DFT results

H2 Na1 Np1 O4 [P212121, No. 19]
functional: r²SCAN
μ_Np: 1.62 μ_B

Tb3Al2 [P42/mnm]
functional: r²SCAN
bulk modulus B: 61 GPa

Ca1 Mn2 O14 P4 [P1, No. 1]
functional: r2SCAN+U
spontaneous magnetization: 0.34 T

Ru3 Sc1 Y2 [Cmmm, No. 65]
functional: r²SCAN
unscreened free-carrier plasma energy ħω_p: 6.33 eV
lowest of the three principal unscreened plasma energies: 6.15 eV
energy of the lowest plasmon mode: 11.62 eV
opaque-surface solar absorptance α_sol: 40 %
daylight transmission at 10 nm thickness: 37 %
width of the hyperbolic frequency range: 0.00 eV

Ta2 Te3 [C2/m, No. 12]
functional: r2SCAN+rVV10
density of states at the Fermi level: 0.32 per eV per atom

AgGe3Te4 [Imm2]
functional: r2SCAN+rVV10
interband part of Im ε(ω) at a photon energy of 3 eV: 17
interband part of Im ε(ω) at a photon energy of 5 eV: 3.7

Ag1 In4 Pt1 Sr2 [Amm2, No. 38]
functional: r²SCAN
interband part of Im ε(ω) at a photon energy of 3 eV: 12
interband part of Im ε(ω) at a photon energy of 5 eV: 3.9

B2 Cu5 O10 Sn1 [P21/c, No. 14]
functional: r2SCAN+U
avg. Bader charge (Cu): 1.24 e
avg. Bader charge (Sn): 2.57 e
avg. Bader charge (B): 2.41 e
avg. Bader charge (O): -1.36 e